Calculated properties

Task: estimate the rev-vdW-DF2 result for a neutral aluminum monovacancy (VAl) (site 4 of 7) in tetragonal Hf5Al11 [No. 99] (supercell size: 32 atoms, chemical potential limit: Hf-rich) (remark: doubtful: it includes the strain energy of another functional's geometry).
Answer: formation energy 1.1 eV

Q: What does HSE06 give for a neutral H interstitial in SrCuTeO6 [P312] (27-atom cell, from the pure elements) (remark: doubtful: it includes the strain energy of another functional's geometry)?
A: The formation energy is -3.4 eV.

Q: What does r2SCAN give for a neutral gallium monovacancy (VGa) (14-fold site) in trigonal YGa3Al2 [No. 164] (36-atom supercell, elemental reference states) (remark: doubtful)?
A: The formation energy is 0.8 eV.

Task: estimate the vdW-DF2 result for a neutral zinc monovacancy (VZn) (site 1 of 5) in triclinic HgZn5Se6 [No. 1] (24-atom supercell, elemental reference states) (remark: doubtful: it includes the strain energy of another functional's geometry).
Answer: formation energy 2.3 eV